First-principles data

Ni2Pd11Sn3 (space group No. 123) was studied in DFT (PBEsol) (remark: the magnetic order is undecided), where its magnetic moment equals 0.0 μB/atom.
SnMo3SiN5 (space group No. 166) was studied in r2SCAN+rVV10, where its magnetic moment equals 0.0 μB/atom.
CoGaAl (space group Cmcm) was studied in DFT (r2SCAN), where its magnetic moment equals 0.0 μB/atom.
Within DFT (r2SCAN), Rh5AuC4 (space group P3) (remark: the magnetic order is undecided) is found to have a magnetic moment of 0.0 μB/atom.
BiRuTaO7 (space group No. 186) was studied in r2SCAN+rVV10, where its magnetic moment equals 0.0 μB/atom.
MoMn3As3 (space group No. 63) was studied in r2SCAN+rVV10, where its magnetic moment equals 0.0 μB/atom.
Within DFT (r2SCAN), Na2BaMgI6 (space group No. 4) is found to have a magnetic moment of 0.0 μB/atom.
Within r2SCAN+rVV10, Bi2SiSe5 (space group P21/c) is found to have a magnetic moment of 0.0 μB/atom.
Within r2SCAN+U, nickel(II) niobate (NiNb2O6) (space group No. 136) is found to have a magnetic moment of 0.0 μB/atom.
Ti3C (space group No. 70) was studied in DFT (r2SCAN), where its magnetic moment equals 0.0 μB/atom.
ZrTiF6 (space group No. 225) was studied in r2SCAN+U, where its magnetic moment equals 0.0 μB/atom.
Within DFT (r2SCAN), TaWMn4AlSn (space group No. 160) is found to have a magnetic moment of 1.3 μB/atom.
Hf3Fe6H8 (space group No. 88) was studied in DFT (PBEsol), where its magnetic moment equals 0.0 μB/atom.
ZrVSbO7 (space group No. 62) was studied in r2SCAN+rVV10, where its magnetic moment equals 0.0 μB/atom.
K4TiO4 (space group No. 114) was studied in DFT (r2SCAN), where its magnetic moment equals 0.0 μB/atom.
Within DFT (r2SCAN), CaMn3O4 (space group Pmn21) is found to have a magnetic moment of 0.0 μB/atom.